Calculated properties

Formula & System & Method & Remark & Isotropic hyperfine interaction constant of the ¹⁷O nucleus [MHz] & Smallest-magnitude ¹⁷O A-tensor principal component [MHz] & Oxygen-17 principal hyperfine parameter A of intermediate magnitude [MHz] & Principal ¹⁷O hyperfine coupling constant of largest magnitude [MHz] \\
\hline
amorphous phase of In-Ga-Zn-O with 1:1:2 cation stoichiometry & O atom (neighbours Zn at 1.98 Å (which has 5 O), Zn at 2.03 Å (3 O), Ga at 2.05 Å (5 O), In at 2.09 Å (4 O); 2.38 Å from the defect) at an O vacancy holding one H (charge 0; as H on metal; the missing O was bonded to 1 In and 2 Zn; nearest metals In at 1.6 Å, Zn at 2.2 Å, Zn at 2.4 Å, Zn at 3.1 Å and Ga at 3.4 Å) & LAK on r²SCAN geometries & not checked against measurements; a learned potential made the glass; it may ionize in a larger cell; this form is never the stable one in HSE06 & -49.6 & -34.8 & -35.2 & -78.8 \\
a-InGaZnO$_{4}$ model prepared by cooling at 270 K/ps & O atom (neighbours Ga at 1.92 Å (which has 4 O), In at 2.20 Å (4 O), In at 2.24 Å (5 O), In at 2.35 Å (6 O); 2.7 Å from the defect) at an O vacancy (charge +1; the missing O was bonded to 2 In and 2 Zn; nearest metals Zn at 1.9 Å, In at 2.2 Å, In at 2.3 Å, Zn at 2.5 Å and Zn at 3.2 Å) & HSE06 on r²SCAN geometries & not checked against measurements; a learned potential made the glass; this form is never the stable one in HSE06 & -96.0 & -87.0 & -88.0 & -111 \\
Ga$_{2}$O$_{3}$ in the amorphous phase & O atom (neighbours Ga at 1.82 Å (which has 3 O), Ga at 1.85 Å (5 O), Ga at 2.06 Å (5 O); 3.77 Å from the defect) at interstitial H (charge 0; as a hydroxyl; nearest metals Ga at 2.4 Å, Ga at 2.6 Å, Ga at 2.6 Å, Ga at 3.2 Å and Ga at 3.2 Å) & LAK on r²SCAN geometries & not checked against measurements; a learned potential made the glass; this form is never the stable one in HSE06 & -70.5 & -60.3 & -60.6 & -90.6 \\